Computed values

* TaHfC2 (R-3m, #166), (10-10)-plane biaxial strain: -1%: r²SCAN strain along the (10-10) plane normal 0.560 %
* Ga7InSe7S (P3m1, #156): PET-OMAD-S+D3(BJ) (machine-learned potential) formation energy -0.52 eV atom⁻¹
* L10 MnPd (P4/mmm): AM05 density of states N(E) averaged over approximately EF ± 0.4 eV 0.459 states/eV per atom, maximum spin magnetic moment on a single atom 3.731 Bohr magnetons; vs experiment: MnPd (CuAuI type, P4/mmm): ordered moment 4.4 μB (for Mn, 298 K, neutron diffraction)
* Hg2Mg3S5 (I-4m2, #119), in the Mg3Hg2Se5 lattice: GGA-PBEsol bulk modulus K 30 GPa